DFT-PBEsol run on rhombohedral PbAl2SnO6 (R3) finished: electron effective mass = 0.55 electron masses
DFT-PBE run on Hf2SnS3O3, isolated sheet finished: electron effective mass = 1.14 electron masses
DFT-PBE run on tetragonal Ge4SnSiN8 (I-4) finished: electron effective mass = 0.20 electron masses
DFT-PBEsol run on cubic Sr2HfGeO6 (Fm-3m) finished: electron effective mass = 0.37 electron masses
mBJ run on tetragonal RbAlHf2S6 (P4/mmm) (remark: doubtful) finished: electron effective mass = 0.53 electron masses
PBE+D3(BJ) run on rhombohedral SnZnSe2 (R3m), isolated sheet, 2-layer finished: electron effective mass = 0.43 electron masses
DFT (LDA) run on monoclinic In2SnSiO7 (Cm) finished: electron effective mass = 0.28 electron masses
PBE+D4 run on Cd3F2Br4 (I4/mmm) finished: electron effective mass = 0.26 electron masses
SCAN run on monoclinic Sn2GeSe6 (C2/m) finished: electron effective mass = 0.33 electron masses
vdW-DF2 run on monoclinic In3Se2S (Cm) finished: electron effective mass = 0.08 electron masses
PBE+D3 run on MgSiO3 ilmenite finished: electron effective mass = 0.41 electron masses
DFT-PBE run on triclinic Mg3ZnSi4N8 (P1) finished: electron effective mass = 0.35 electron masses
PBE+U run on Ti2GeO6 (C2) finished: electron effective mass = 1.99 electron masses
DFT (LDA) run on tetragonal ZnSn3O4 (I4mm), isolated sheet, 2-layer finished: electron effective mass = 0.83 electron masses
DFT-PBEsol run on Ga2ScAlO6 (P1) finished: electron effective mass = 0.35 electron masses
DFT (LDA) run on monoclinic Sn2S3Se (Pm), isolated sheet, 1 ML (remark: doubtful) finished: electron effective mass = 0.35 electron masses
DFT-PBEsol run on orthorhombic Al6As4SbP (C222) (remark: doubtful) finished: electron effective mass = 0.23 electron masses
DFT-PBEsol run on tetragonal SrCaPbTiO6 (I-4) finished: electron effective mass = 0.42 electron masses
PBE+D3 run on monoclinic Sb2SSeTe (P2_1/m), isolated sheet, 1 ML finished: electron effective mass = 0.14 electron masses
SCAN run on monoclinic Cs2SnPbCl3Br3 (Pm) finished: electron effective mass = 0.23 electron masses
DFT-PBEsol run on YGaAlN3 (P21) finished: electron effective mass = 0.63 electron masses
LAK run on tetragonal TeMoO6 (P4mm) finished: electron effective mass = 0.33 electron masses
PBE+D3(BJ) run on monoclinic Bi2Sb2SeS3Te2 (Pm) (remark: doubtful) finished: electron effective mass = 0.15 electron masses
DFT (LDA) run on monoclinic ScAl3O6 (Cm) (remark: doubtful) finished: electron effective mass = 1.51 electron masses
PBE+D3(BJ) run on tetragonal LiO4I (I4_1/a) finished: electron effective mass = 0.47 electron masses
r²SCAN+rVV10 run on monoclinic Bi2Sb2SeSTe4 (Cm) finished: electron effective mass = 0.16 electron masses
PBE+D3(BJ) run on 2H-SnS2 (P-3m1), sheet, 2 layers finished: electron effective mass = 0.39 electron masses
r²SCAN+D3(BJ) run on tetragonal Cs2BrI (P4/mmm) finished: electron effective mass = 0.32 electron masses
DFT-PBEsol run on tetragonal InGa2PAs2 (I-4m2) finished: electron effective mass = 0.03 electron masses
DFT-r2SCAN run on monoclinic Sn2PtSSe5 (Cm), isolated sheet, 1 ML (remark: doubtful) finished: electron effective mass = 0.66 electron masses
DFT (LDA) run on Hf2ZrS6 (C2/m) (remark: doubtful) finished: electron effective mass = 0.49 electron masses
DFT-PBEsol run on orthorhombic La3AlO6 (Cmc2_1) finished: electron effective mass = 0.99 electron masses